With r2SCAN+U, we obtain for SnWF$_{6}$ in C2/c, monoclinic an average tungsten spin moment with its induced spin polarisation included of 2 μ_B.

With r2SCAN, we obtain for NbV$_{2}$Al$_{2}$ in C2/m, monoclinic (remark: With all its spins parallel, the crystal lies 3.5 meV per spin above this order in r2SCAN, which is far less than in the model. So its spins don't follow the model, and none of these values can be relied on) an average vanadium spin moment with its induced spin polarisation included of 0.45 μ_B.

With r2SCAN, we obtain for FeV$_{2}$Se$_{4}$ in Cm, monoclinic an average iron spin moment with its induced spin polarisation included of 4.01 μ_B.

With r2SCAN+U, we obtain for RaFeTeO$_{6}$ in P312, trigonal an average iron spin moment with its induced spin polarisation included of 4 μ_B.

With r2SCAN, we obtain for Ag$_{3}$ReCl$_{2}$F$_{6}$ in C2/m, monoclinic an average rhenium spin moment with its induced spin polarisation included of 2 μ_B.

With r2SCAN+U, we obtain for Na$_{3}$Ag$_{3}$CoCl$_{8}$ in R-3m, rhombohedral an average cobalt spin moment with its induced spin polarisation included of 3 μ_B.

Calculations on La$_{2}$Cu$_{2}$O$_{5}$ in P4$_{2}$/m, tetragonal with r2SCAN+U yield an average copper spin moment with its induced spin polarisation included of 1 μ_B.

Calculations on CsFeCr$_{2}$O$_{8}$ in C2/m, monoclinic with r2SCAN+U yield an average iron spin moment with its induced spin polarisation included of 5 μ_B.

Calculations on TlBa$_{2}$LaCu$_{2}$O$_{7}$ in Pmm2, orthorhombic with r2SCAN yield an average copper spin moment with its induced spin polarisation included of 0.61 μ_B.

Calculations on Mg$_{2}$FeWO$_{6}$ in P2$_{1}$/c, monoclinic with r2SCAN+U yield an average iron spin moment with its induced spin polarisation included of 4 μ_B.

With r2SCAN, we obtain for Sr$_{2}$MnN$_{2}$ in C2/m, monoclinic an average manganese spin moment with its induced spin polarisation included of 2.26 μ_B.

Calculations on Ruddlesden–Popper SrLa$_{2}$Fe$_{2}$O$_{7}$ in I4/mmm, tetragonal with r2SCAN yield an average iron spin moment with its induced spin polarisation included of 4.64 μ_B.